Relaxed structures from a DFT study of interstitial C near the interface of SiO2 on 4H-SiC(1-100)

They can include metastable forms and reference structures, such as a clean host or a free molecule. Learned potentials proposed many of the starting structures, and made any amorphous part.

A periodic cell (C161H8O138Si224), relaxed in HSE06:
531
Lattice="12.3112 10.0772 0 -12.3112 10.0772 0 -0.1149 0.7693 25.09" pbc="T T T"
C -1.637 7 0.1
Si 4.53 5.282 0.186
C 7.771 7.082 0.2
C -7.734 7.188 0.172
C 1.498 7.171 0.222
C 4.611 7.197 0.152
H -9.282 10.017 0.193
H 3.034 10.03 0.176
Si -4.683 15.252 0.208
Si 4.507 15.367 0.205
Si -1.574 5.113 0.308
Si -4.703 5.181 0.251
Si 1.485 5.28 0.311
Si 1.465 15.372 0.334
C 1.452 17.255 0.278
C -4.665 7.097 0.361
Si -1.569 15.227 0.386
C -1.574 17.119 0.401
Si 3.022 2.784 1.135
C -3.164 4.564 1.146
Si -3.084 7.741 1.145
Si -0.086 7.73 1.057
Si -9.279 7.763 1.134
Si 3.055 7.761 1.127
Si 6.166 7.778 1.056
Si 3.013 12.862 1.133
C -6.238 14.664 1.07
C 6.06 14.661 1.082
Si -3.142 2.709 1.249
Si -0.031 2.658 1.169
C -0.023 4.554 1.171
C 3.033 4.678 1.191
Si -6.249 7.766 1.174
Si 9.207 7.766 1.216
C -9.288 9.634 1.222
C -3.129 9.644 1.178
C -0.103 9.614 1.174
C 3.034 9.629 1.199
C -6.178 9.655 1.176
C 6.159 9.663 1.177
C 9.178 9.663 1.207
Si -0.026 12.721 1.165
Si -6.229 12.779 1.163
Si 6.083 12.775 1.163
C -3.165 14.627 1.16
C -0.019 14.607 1.195
C 3.019 14.751 1.207
Si -0.046 17.84 1.223
C -0.098 19.722 1.224
Si -3.129 12.785 1.251
C 1.514 2.097 2.038
Si -7.743 10.286 2.046
Si 1.48 10.256 2.035
Si 4.58 10.283 2.032
C -7.773 12.185 2.028
C 1.514 12.152 2.034
C 4.537 12.181 2.017
C -1.583 2.094 2.086
Si -10.828 10.277 2.057
Si -4.665 10.261 2.092
Si -1.6 10.258 2.095
Si 7.653 10.275 2.111
Si 10.708 10.273 2.119
C -4.685 12.16 2.073
C -1.574 12.152 2.083
C 7.62 12.173 2.087
Si -6.223 5.222 2.908
Si -3.133 5.224 2.927
Si -0.043 5.21 2.938
Si 6.104 5.224 2.885
C -6.212 7.12 2.933
C -3.108 7.119 2.917
C -0.062 7.107 2.868
C 3.046 7.141 2.913
C 6.144 7.124 2.857
Si -3.139 15.296 2.936
C 3.036 17.218 2.938
Si 3.037 5.254 2.951
Si -0.037 15.278 2.966
Si 3.03 15.332 2.966
C -3.112 17.192 2.965
C -0.04 17.179 2.974
Si -1.581 2.711 3.845
Si 1.5 2.714 3.82
C -4.674 4.605 3.811
C -1.591 4.598 3.82
C 1.497 4.606 3.837
C 4.576 4.607 3.811
Si -4.658 7.742 3.814
Si -1.574 7.736 3.816
Si 1.486 7.747 3.787
Si 7.654 7.741 3.821
Si -7.745 7.757 3.83
Si 4.594 7.756 3.782
C -10.825 9.641 3.837
C -7.735 9.646 3.827
C 1.483 9.632 3.813
C 4.583 9.644 3.809
Si -7.753 12.792 3.811
Si -4.669 12.784 3.835
Si -1.577 12.78 3.842
Si 1.5 12.78 3.819
Si 4.556 12.787 3.809
Si 7.641 12.791 3.843
C -4.677 14.673 3.811
C -1.593 14.668 3.829
C 4.568 14.676 3.824
Si 1.5 17.827 3.842
C -4.655 9.627 3.85
C -1.586 9.622 3.85
C 7.656 9.63 3.861
C 10.723 9.627 3.872
C 1.5 14.671 3.855
Si -1.575 17.814 3.856
Si -0.043 0.189 4.734
C -0.041 2.087 4.715
Si -9.28 10.269 4.713
Si -6.2 10.267 4.715
Si -3.118 10.261 4.733
Si -0.043 10.262 4.719
Si 3.032 10.26 4.695
Si 6.111 10.269 4.714
Si 9.192 10.265 4.746
C -9.283 12.165 4.706
C -6.209 12.16 4.695
C -3.12 12.157 4.719
C -0.04 12.158 4.714
C 3.029 12.155 4.703
C 6.1 12.162 4.697
C 9.189 12.163 4.725
Si -4.659 5.232 5.593
Si -1.582 5.229 5.596
Si 1.493 5.231 5.611
Si 4.578 5.231 5.585
C -7.733 7.125 5.605
C -4.646 7.122 5.59
C -1.573 7.119 5.594
C 1.492 7.124 5.582
C 4.588 7.127 5.569
C 7.658 7.12 5.595
Si -4.662 15.305 5.592
Si -1.584 15.304 5.605
Si 1.495 15.304 5.627
Si 4.574 15.307 5.599
C -1.577 17.195 5.624
C 1.501 17.2 5.624
Si -0.046 2.71 6.486
Si 3.029 2.71 6.474
C -3.113 4.599 6.484
C -0.052 4.6 6.496
C 3.04 4.601 6.491
Si -6.185 7.748 6.479
Si -3.109 7.747 6.488
Si -0.042 7.745 6.491
Si 3.043 7.744 6.468
Si 6.122 7.748 6.473
C -9.277 9.634 6.49
C -6.189 9.635 6.486
C -3.106 9.634 6.502
C -0.041 9.632 6.492
C 3.033 9.632 6.473
C 6.12 9.635 6.482
C 9.202 9.635 6.512
Si -6.197 12.783 6.46
Si -3.112 12.784 6.493
Si -0.045 12.785 6.485
Si 3.029 12.782 6.473
Si 6.113 12.785 6.463
Si 9.2 12.787 6.496
C -6.202 14.671 6.465
C -3.117 14.674 6.485
C -0.053 14.674 6.504
C 3.04 14.673 6.504
C 6.112 14.673 6.469
Si -3.115 17.823 6.498
Si -0.042 17.822 6.513
Si 3.043 17.822 6.504
C -0.042 19.71 6.506
C -7.734 12.157 7.324
C 4.577 12.157 7.325
C -1.571 2.091 7.397
C 1.484 2.083 7.358
Si -10.816 10.265 7.383
Si -7.732 10.262 7.358
Si -4.647 10.265 7.372
Si -1.568 10.268 7.394
Si 1.495 10.263 7.37
Si 4.577 10.261 7.35
Si 7.661 10.267 7.374
Si 10.741 10.269 7.402
C -4.656 12.158 7.351
C -1.57 12.167 7.395
C 1.485 12.157 7.357
C 7.654 12.16 7.353
C -6.169 7.119 8.248
C 6.137 7.119 8.241
Si -6.197 15.304 8.231
Si 6.117 15.305 8.236
Si -3.107 5.231 8.262
Si -0.057 5.228 8.277
Si 3.045 5.225 8.276
C -3.105 7.124 8.266
C -0.046 7.121 8.278
C 3.051 7.12 8.258
Si -3.11 15.307 8.264
Si -0.058 15.304 8.285
Si 3.045 15.301 8.289
C -3.109 17.2 8.273
C -0.046 17.197 8.296
C 3.054 17.196 8.286
Si 1.478 2.699 9.124
C -4.66 4.598 9.094
C 1.482 4.59 9.143
Si -7.691 7.734 9.149
Si 1.505 7.744 9.144
Si 4.614 7.734 9.134
C -7.721 9.617 9.124
C -4.634 9.635 9.144
C 1.494 9.63 9.148
C 4.589 9.617 9.114
C 7.674 9.635 9.143
Si -7.726 12.783 9.075
Si -4.654 12.786 9.117
Si 1.478 12.776 9.125
Si 4.585 12.784 9.076
Si 7.657 12.787 9.119
C -4.663 14.674 9.092
Si -1.566 2.715 9.184
C -1.589 4.607 9.207
C 4.601 4.596 9.16
Si -4.639 7.75 9.155
Si -1.585 7.75 9.181
Si 7.667 7.75 9.152
C -10.819 9.631 9.161
C -1.558 9.639 9.173
C 10.75 9.639 9.18
Si -1.565 12.791 9.184
C -1.591 14.683 9.211
C 1.48 14.666 9.151
C 4.603 14.673 9.167
Si -1.589 17.827 9.189
Si 1.504 17.821 9.161
C -9.266 12.124 9.903
C -6.208 12.148 9.948
C 3.045 12.124 9.903
C 6.103 12.149 9.95
Si -9.258 10.228 10.01
Si 3.054 10.228 9.998
Si -6.186 10.265 9.991
Si -3.097 10.275 10.043
Si 6.122 10.266 9.986
Si 9.21 10.275 10.046
C -3.121 12.157 10.014
C 9.19 12.158 10.015
C -0.021 2.099 10.106
Si -0.027 10.271 10.082
C -0.021 12.175 10.107
Si -0.029 20.349 10.09
Si -4.664 5.236 10.84
Si -4.666 15.313 10.836
Si 1.479 5.236 10.908
C -7.64 7.117 10.935
C -4.63 7.136 10.942
C 1.514 7.126 10.921
C 4.663 7.115 10.919
C 7.676 7.135 10.935
Si 1.476 15.312 10.918
C 1.513 17.203 10.936
Si 4.645 5.222 10.969
Si -1.596 5.258 11.013
C -1.604 7.152 10.989
Si -1.598 15.335 11.017
Si 4.647 15.3 10.978
C -1.606 17.23 10.996
Si -9.279 12.779 11.597
Si 3.032 12.776 11.599
C 3.032 4.589 11.728
Si -6.246 12.756 11.697
Si 6.066 12.755 11.7
C 3.031 14.662 11.732
C -3.191 4.564 11.773
Si 3.107 7.697 11.758
Si -6.13 7.809 11.848
Si -0.032 7.761 11.803
Si 6.172 7.807 11.829
C -9.241 9.569 11.794
C 3.073 9.569 11.777
C -6.172 9.681 11.758
C -3.088 9.698 11.834
C 6.136 9.68 11.75
C 9.218 9.698 11.837
Si -3.103 12.763 11.782
Si 9.208 12.763 11.784
C -6.106 14.628 11.843
C -3.193 14.641 11.772
C 6.208 14.628 11.849
Si -0.034 17.841 11.812
Si 3.109 17.773 11.77
Si -0.016 2.753 11.919
C -0.047 4.649 11.918
Si -3.137 7.822 11.879
C -0.016 9.625 11.88
Si -0.015 12.829 11.923
C -0.051 14.726 11.928
Si -3.144 17.899 11.875
C -0.02 19.705 11.89
C 1.615 2.059 12.645
Si -7.72 10.284 12.642
Si 4.589 10.28 12.633
C 1.616 12.129 12.648
C -7.798 12.172 12.569
C -4.709 12.203 12.618
C 4.513 12.168 12.57
C 7.602 12.201 12.623
C -1.579 2.089 12.709
Si -10.742 10.231 12.694
Si 1.577 10.223 12.68
Si -4.661 10.339 12.661
Si 7.644 10.335 12.661
C -1.579 12.163 12.709
Si -1.545 10.291 12.789
Si 10.759 10.294 12.796
O -3.611 4.948 13.125
O -3.614 15.021 13.123
O 3.281 6.925 13.209
O 3.286 16.991 13.214
O -0.078 7.096 13.301
O -0.077 17.179 13.31
Si 2.991 5.336 13.431
Si 2.988 15.405 13.435
O -5.905 7.53 13.483
O 6.381 7.515 13.46
O -3.33 7.583 13.515
Si -5.153 14.522 13.5
Si 7.163 14.525 13.506
O -3.35 17.651 13.506
Si 0.087 5.503 13.604
Si 0.081 15.585 13.616
H -1.649 2.483 13.731
H -1.649 12.555 13.733
O 2.127 2.539 13.922
O 2.129 12.6 13.928
O -4.996 12.912 13.857
O 7.319 12.914 13.861
H -7.678 9.839 14.049
H 4.627 9.83 14.038
Si -8.542 12.861 14.103
Si 3.77 12.852 14.106
O 1.57 5.253 14.176
O 1.768 9.723 14.21
O 7.601 9.737 14.178
O -10.581 9.766 14.237
O -4.688 9.754 14.183
O 1.565 15.321 14.18
O 4.008 4.407 14.301
Si 7.651 8.112 14.337
O 4.006 14.476 14.304
Si -4.63 8.131 14.358
O -1.466 9.819 14.36
O 10.82 9.836 14.372
O -0.901 5.068 14.801
O -5.657 15.194 14.84
O -0.912 15.181 14.822
O -5.642 5.121 14.851
O -8.085 12.153 15.453
O 4.233 12.155 15.461
O 2.855 7.744 15.728
Si 1.823 9.002 15.651
O 2.816 17.833 15.666
Si 1.78 19.087 15.664
O 7.659 7.854 15.935
O 0.301 8.52 15.939
Si -1.056 9.41 15.878
O 0.254 18.607 15.948
Si -1.113 19.484 15.895
O -4.59 7.903 15.966
Si -0.939 4.657 16.364
O -7.226 6.396 16.418
Si -0.932 14.767 16.385
Si -6.161 15.22 16.369
Si 6.132 15.24 16.369
O -1.257 3.074 16.452
O 5.134 6.402 16.451
O -1.24 13.18 16.455
O -2.249 8.658 16.633
O -2.335 18.734 16.609
O 2.343 10.092 16.744
Si -8.315 7.52 16.765
Si 4.052 7.525 16.811
O -9.997 10.054 16.796
O -0.713 10.707 16.756
O 11.518 10.678 16.818
Si -8.073 12.89 16.892
Si 4.241 12.905 16.894
O -6.792 13.848 16.943
O 5.523 13.858 16.945
O -7.642 9.003 17.017
O 2.988 3.821 17.059
O 0.485 4.898 17.138
O -2.156 5.422 17.076
O 4.688 9.024 17.066
O 2.984 13.902 17.059
O 0.5 15.011 17.136
O -2.13 15.519 17.144
O -4.828 15.306 17.227
O -4.866 5.297 17.253
Si -3.694 8.358 17.285
Si 8.525 8.355 17.253
Si -0.584 2.019 17.476
Si -0.575 12.111 17.466
O 0.97 2.395 17.698
Si -8.648 10.109 17.713
Si 3.656 10.14 17.704
Si 1.577 3.89 17.817
O 0.955 12.524 17.778
Si 1.587 14.017 17.838
O -8.079 11.619 17.897
O 4.239 11.639 17.909
Si -3.479 5.519 17.995
O 7.837 9.648 18.01
Si -3.484 15.592 18.025
O -4.264 9.647 18.125
O 3.198 17.192 18.118
O 3.335 7.104 18.204
O -3.635 17.203 18.337
O -3.558 7.119 18.351
O -1.229 2.153 18.943
O -1.293 12.155 18.907
O -3.4 4.357 19.135
O -8.936 9.538 19.201
O 3.278 9.582 19.18
O -3.418 14.427 19.174
O 1.897 4.282 19.349
O 1.928 14.461 19.351
Si -8.841 7.934 19.495
Si 3.483 8.008 19.538
Si 8.1 10.229 19.542
O 9.668 9.806 19.649
Si -4.211 10.152 19.698
O -7.286 7.536 19.807
O 7.965 11.893 19.848
O -4.308 11.823 19.899
O 4.987 7.791 20.064
O -0.303 8.234 20.231
O -2.753 9.598 20.192
O -0.472 18.301 20.329
Si -3.679 13.32 20.365
Si 8.631 13.378 20.354
Si -0.971 2.183 20.541
O 2.321 7.555 20.535
O -5.391 9.349 20.506
O 7.115 9.342 20.533
Si -0.949 12.269 20.489
O 2.244 17.665 20.477
Si 1.295 4.324 20.845
Si 1.29 14.467 20.835
Si -1.542 19.463 20.755
Si -1.324 9.339 20.891
O 0.272 13.22 20.907
O 0.267 3.095 21.008
O 0.505 5.741 20.982
Si 0.81 7.33 21.03
Si -6.297 8.056 20.996
O -0.598 10.778 21.006
O 0.479 15.862 21.017
O -2.327 2.849 21.116
Si 6.201 8.084 21.08
O 11.585 10.753 21.075
O -2.297 12.906 21.108
Si 0.747 17.463 21.052
O 7.007 6.689 21.284
O -5.297 6.834 21.442
O -4.376 4.323 21.467
O -4.453 14.252 21.483
O 2.496 4.142 21.946
O 9.786 8.931 21.946
O 2.47 14.246 21.954
O -7.494 8.365 22.051
Si -4.371 5.765 22.246
Si -4.456 15.72 22.201
O -1.553 8.745 22.366
O -3.018 16.489 22.403
O 5.489 8.354 22.503
O -2.896 6.481 22.561
O 0.781 7.791 22.574
O 0.713 17.981 22.567
O 2.963 9.041 23.134
Si -2.878 17.965 23.091
O -9.412 9.125 23.34
Si -2.345 7.818 23.364
Si 2.761 4.494 23.503
O -5.844 8.713 23.532
O -3.738 8.704 23.462
Si 2.746 14.598 23.509
Si 1.449 8.783 23.64
Si -7.8 8.947 23.553
Si 4.5 8.944 23.612
O -11.634 10.296 23.703
O 0.72 10.256 23.675
O 4.989 10.503 23.744
O -7.386 10.557 23.702
O -4.977 15.545 23.738
Si 1.384 18.896 23.699
O 4.097 5.419 23.772
O -4.939 5.549 23.762
O 4.095 15.497 23.789
O 1.459 5.382 23.916
O 8.047 8.243 23.92
O -1.843 10.947 23.905
O 7.636 10.988 23.885
O 10.454 10.958 23.92
O -4.696 11.078 23.911
O 1.456 15.499 23.928
H -1.604 5.247 24.071
C -4.819 8.414 24.115
H -1.632 15.579 24.067
O -1.619 18.197 24.089
Si -0.371 1.041 24.596
O 2.867 3.256 24.583
Si -0.345 11.109 24.561
Si -6.202 11.225 24.563
Si 6.168 11.211 24.579
Si -3.256 11.322 24.623
Si 9.046 11.298 24.636
O 2.851 13.345 24.578
O -0.123 2.657 24.788
O -0.098 12.721 24.773
O -6.404 12.829 24.777
O 5.952 12.818 24.771
O -3.202 12.937 24.835
O 9.052 12.919 24.84
